trirutile ZnTa₂O₆ was studied in MACE-MPA-0 (machine-learned potential), where its C44 equals 75.51 GPa, its Poisson's ratio (Voigt–Reuss–Hill average) equals 0.301, its longitudinal wave velocity of the polycrystalline aggregate equals 6.005 km/s, its transverse elastic wave velocity in the polycrystal equals 3.206 km/s and its Debye temperature ΘD from the average sound velocity equals 467.1 K.
Within GGA-PBEsol, CaLa2O4 (Fd-3m) is found to have a C44 of 40.14 GPa, a Poisson's ratio (Voigt–Reuss–Hill average) of 0.335, a longitudinal wave velocity of the polycrystalline aggregate of 5.396 km/s, a transverse elastic wave velocity in the polycrystal of 2.687 km/s and a Debye temperature ΘD from the average sound velocity of 341.1 K.
rhombohedral Pb₂Be₂S₃Se (R3m) was studied in MACE-MPA-0+D3(BJ) (machine-learned potential) (remark: doubtful: it relaxed to a cell whose proportions differ from the given one's by over 8%), where its C44 equals 4.29 GPa and its Poisson's ratio (Voigt–Reuss–Hill average) equals 0.348.
Within PET-OMat-S+D3(BJ) (machine-learned potential), trigonal Ga₃Se₂S (P3m1) (at 3 GPa) is found to have a C44 of 20.79 GPa and a Poisson's ratio (Voigt–Reuss–Hill average) of 0.263.
Ba2FeZnN (P4/mmm) was studied in SevenNet-l3i5 (machine-learned potential) (remark: not the ground state), where its C44 equals 17.12 GPa, its Poisson's ratio (Voigt–Reuss–Hill average) equals 0.273, its longitudinal wave velocity of the polycrystalline aggregate equals 3.933 km/s, its transverse elastic wave velocity in the polycrystal equals 2.199 km/s and its Debye temperature ΘD from the average sound velocity equals 248.4 K.
cubic Be₃HgS₄ (beryllium mercury sulfide) (P-43m) (on the lattice of Be3HgSe4) was studied in GGA-PBEsol, where its C44 equals 37.32 GPa, its Poisson's ratio (Voigt–Reuss–Hill average) equals 0.179, its longitudinal wave velocity of the polycrystalline aggregate equals 4.789 km/s, its transverse elastic wave velocity in the polycrystal equals 2.994 km/s and its Debye temperature ΘD from the average sound velocity equals 364.4 K.
trigonal Ti₃Mo₃CN₂ (P31m) was studied in PET-OMat-S (machine-learned potential), where its C44 equals 67.73 GPa, its Poisson's ratio (Voigt–Reuss–Hill average) equals 0.305, its longitudinal wave velocity of the polycrystalline aggregate equals 7.027 km/s, its transverse elastic wave velocity in the polycrystal equals 3.725 km/s and its Debye temperature ΘD from the average sound velocity equals 535.2 K.
hexagonal ScTiNi₄Al₂ intermetallic (P-6m2) was studied in SevenNet-l3i5 (machine-learned potential), where its C44 equals 39.80 GPa, its Poisson's ratio (Voigt–Reuss–Hill average) equals 0.360, its longitudinal wave velocity of the polycrystalline aggregate equals 6.135 km/s, its transverse elastic wave velocity in the polycrystal equals 2.871 km/s and its Debye temperature ΘD from the average sound velocity equals 400.0 K.
Within MACE-MPA-0 (machine-learned potential), hexagonal RbY₂TlSe₄ (rubidium yttrium thallium selenide) (P-6m2) is found to have a C44 of 18.02 GPa, a Poisson's ratio (Voigt–Reuss–Hill average) of 0.255, a longitudinal wave velocity of the polycrystalline aggregate of 3.425 km/s, a transverse elastic wave velocity in the polycrystal of 1.964 km/s and a Debye temperature ΘD from the average sound velocity of 207.2 K.
trigonal Cd₂Zn₂Se₃Te (P3m1) was studied in PET-MAD-S 1.6 (machine-learned potential), where its C44 equals 15.66 GPa, its Poisson's ratio (Voigt–Reuss–Hill average) equals 0.329, its longitudinal wave velocity of the polycrystalline aggregate equals 3.667 km/s, its transverse elastic wave velocity in the polycrystal equals 1.850 km/s and its Debye temperature ΘD from the average sound velocity equals 205.4 K.
tetragonal Ta₄Cu intermetallic (I4/m) was studied in PET-OMat-S (machine-learned potential), where its C44 equals 64.68 GPa, its Poisson's ratio (Voigt–Reuss–Hill average) equals 0.386, its longitudinal wave velocity of the polycrystalline aggregate equals 3.950 km/s, its transverse elastic wave velocity in the polycrystal equals 1.702 km/s and its Debye temperature ΘD from the average sound velocity equals 221.5 K.
Within GGA-PBEsol, tetragonal Mg₆SnAl intermetallic (P4/mmm) (on the lattice of Mg6GaAl) (remark: doubtful: the k-mesh, or the interpolation on it, may be too coarse) is found to have a C44 of 23.33 GPa.